The (10-12) face of Nd2CuAgPb2 (space group P3m1) was studied in RPBE (remark: relaxed again to a volume 9% larger than its try's), where its adsorption energy of atomic carbon at the GGA-RPBE level equals 2.53 eV.